{"formula": "Al5PAsSb3", "sg": "Imm2", "xc": "MS0", "directionally averaged hole effective mass (harmonic mean) [m_0]": 0.269}
{"formula": "Cd4 Hg1 Mg1 Se5 Te1", "sg": "Cm", "xc": "LMBJ", "directionally averaged hole effective mass (harmonic mean) [m_0]": 0.451}
{"formula": "As2 Mg1 O6", "sg": "C2/m", "xc": "DFT-PBEsol", "directionally averaged hole effective mass (harmonic mean) [m_0]": 2.933, "Hill-averaged shear modulus GH [GPa]": 36.15, "Hill-averaged Young's modulus [GPa]": 87.94, "VRH Poisson's ratio": 0.216, "speed of sound (longitudinal, polycrystalline) [km s⁻¹]": 4.996}
{"formula": "Cd1 Pb1 Se2", "sg": "R3m", "xc": "rev-vdW-DF2", "directionally averaged hole effective mass (harmonic mean) [m_0]": 0.656}
{"formula": "Mg3 O5 Sr2", "sg": "Immm", "xc": "hybrid DFT (HSE06)", "remark": "doubtful", "directionally averaged hole effective mass (harmonic mean) [m_0]": 0.873}
{"formula": "ordered Cd0.75Hg0.25S0.75Te0.25", "sg": "Pc", "xc": "HISS", "directionally averaged hole effective mass (harmonic mean) [m_0]": 0.394, "E_mix (ref. Hg4S3Te and Cd4S3Te, both Pmn21) [meV/atom]": 0.646}
{"formula": "S4 Sn1 Th1 Tl2", "sg": "P2/m", "xc": "vdW-DF-cx", "directionally averaged hole effective mass (harmonic mean) [m_0]": 0.329}
{"formula": "As1 B4 P1 Sb2", "sg": "Amm2", "xc": "DFT-PBEsol", "directionally averaged hole effective mass (harmonic mean) [m_0]": 0.232, "Hill-averaged shear modulus GH [GPa]": 106.0, "Hill-averaged Young's modulus [GPa]": 248.3, "VRH Poisson's ratio": 0.171, "HV (empirical estimate) [GPa]": 16.01}
{"formula": "Ag1 Li1 Te2 Zn1", "sg": "P3m1", "xc": "MVS", "directionally averaged hole effective mass (harmonic mean) [m_0]": 0.393}
{"formula": "Ge1 Ni1 O6 Pt1", "sg": "Cm", "xc": "rVV10", "directionally averaged hole effective mass (harmonic mean) [m_0]": 2.528, "Hill-averaged shear modulus GH [GPa]": 45.44, "Hill-averaged Young's modulus [GPa]": 114.7, "maximum phonon frequency at Γ (simulation cell) [cm^-1]": 584.6, "E_mix (ref. Ni2GeO6 and Pt2GeO6, both C2/m) [meV/atom]": 10.23, "VRH Poisson's ratio": 0.262}
{"formula": "Hf2 S5 Se1 Ti1", "sg": "Cm", "xc": "optB88-vdW", "directionally averaged hole effective mass (harmonic mean) [m_0]": 0.306}
{"formula": "ordered CuIn0.5Al0.5S2", "sg": "I-42m", "xc": "mBEEF", "directionally averaged hole effective mass (harmonic mean) [m_0]": 0.630}
{"formula": "LaSb2O4Cl", "sg": "P4/mmm", "xc": "mBJ", "directionally averaged hole effective mass (harmonic mean) [m_0]": 0.887}
{"formula": "ordered Mg0.25Cd0.25Zn0.5Te0.25S0.75", "sg": "Cm", "xc": "DFT (LDA)", "directionally averaged hole effective mass (harmonic mean) [m_0]": 0.313, "E_mix (ref. MgCdZn2S4 and MgCdZn2Te4, both P-42m) [meV/atom]": 42.88}
{"formula": "ordered Zn0.5Hg0.5Sn0.5Ge0.5P2", "sg": "I-4", "xc": "PBEsol+D3(BJ)", "directionally averaged hole effective mass (harmonic mean) [m_0]": 0.137}
{"formula": "Be1 Hg3 Te4", "sg": "P3m1", "xc": "MGGAC", "directionally averaged hole effective mass (harmonic mean) [m_0]": 0.228}
{"formula": "Zn3CdP8", "sg": "P1", "xc": "DFT (r2SCAN)", "directionally averaged hole effective mass (harmonic mean) [m_0]": 0.439, "maximum phonon frequency at Γ (simulation cell) [cm^-1]": 475.7, "E_mix (ref. CdP2 and ZnP2, both Pna21) [meV/atom]": 11.70}
{"formula": "O6 Pb1 Sr2 Zr1", "sg": "P21/c", "xc": "mBEEF", "remark": "doubtful", "directionally averaged hole effective mass (harmonic mean) [m_0]": 1.230}
{"formula": "Na2YAsO4", "sg": "P2/m", "xc": "vdW-DF2", "directionally averaged hole effective mass (harmonic mean) [m_0]": 1.129, "Hill-averaged shear modulus GH [GPa]": 51.05, "Hill-averaged Young's modulus [GPa]": 127.1, "VRH Poisson's ratio": 0.245, "speed of sound (longitudinal, polycrystalline) [km s⁻¹]": 6.060}
{"formula": "chalcopyrite ZnSiN2", "xc": "GLLB-SC", "directionally averaged hole effective mass (harmonic mean) [m_0]": 1.411}
{"formula": "Au1 O2 Rh1", "sg": "R-3m", "xc": "DFT-PBEsol", "directionally averaged hole effective mass (harmonic mean) [m_0]": 2.326, "Hill-averaged shear modulus GH [GPa]": 49.39, "Hill-averaged Young's modulus [GPa]": 136.6, "stiffness matrix element C11 [GPa]": 251.5, "stiffness matrix element C12 [GPa]": 125.9, "stiffness matrix element C13 [GPa]": 166.2}
{"formula": "HgZn4Se3Te2", "sg": "Imm2", "xc": "DFT (r2SCAN)", "remark": "doubtful", "directionally averaged hole effective mass (harmonic mean) [m_0]": 0.221}
{"formula": "Bi1 O2 Sb3 Se4", "sg": "Cm", "xc": "DFT (r2SCAN)", "directionally averaged hole effective mass (harmonic mean) [m_0]": 0.516, "maximum phonon frequency at Γ (simulation cell) [cm^-1]": 496.1}
{"formula": "KAgAu2Se2", "sg": "C2/m", "xc": "DFT-PBEsol", "directionally averaged hole effective mass (harmonic mean) [m_0]": 0.405, "Hill-averaged shear modulus GH [GPa]": 8.09, "Hill-averaged Young's modulus [GPa]": 20.89, "VRH Poisson's ratio": 0.292, "speed of sound (longitudinal, polycrystalline) [km s⁻¹]": 1.971}
{"formula": "ordered Ba0.5Sr0.5ZnO2", "sg": "Pmn21", "xc": "vdW-DF-cx", "directionally averaged hole effective mass (harmonic mean) [m_0]": 1.220}
{"formula": "Cd6 S3 Se2 Te1", "sg": "P31m", "xc": "DFT-PBEsol", "directionally averaged hole effective mass (harmonic mean) [m_0]": 0.202, "Hill-averaged shear modulus GH [GPa]": 15.56, "Hill-averaged Young's modulus [GPa]": 42.54, "stiffness matrix element C11 [GPa]": 75.14, "stiffness matrix element C12 [GPa]": 44.71}
{"formula": "Bi1 H1 Na2", "sg": "I4mm", "xc": "mTASK", "directionally averaged hole effective mass (harmonic mean) [m_0]": 0.648}
{"formula": "Na1 O4 P1 Pt1", "sg": "I4/mcm", "xc": "EV93", "remark": "doubtful", "directionally averaged hole effective mass (harmonic mean) [m_0]": 4.928}
{"formula": "SrHSI", "sg": "P63mc", "xc": "DFT (r2SCAN)", "remark": "doubtful", "directionally averaged hole effective mass (harmonic mean) [m_0]": 1.787}
{"formula": "Ag1 B1 O4 Zn2", "sg": "I-42m", "xc": "TASK", "directionally averaged hole effective mass (harmonic mean) [m_0]": 1.445}
{"formula": "H2 I2 K4 S1 Se1", "sg": "Pm", "xc": "r²SCAN+D3(BJ)-ATM", "directionally averaged hole effective mass (harmonic mean) [m_0]": 1.616, "maximum phonon frequency at Γ (simulation cell) [cm^-1]": 2648, "E_mix (ref. K2HSI and K2HSeI, both P21/m) [meV/atom]": 1.363}
{"formula": "Ga5PAs3Sb", "sg": "Imm2", "xc": "SCAN+rVV10", "directionally averaged hole effective mass (harmonic mean) [m_0]": 0.095}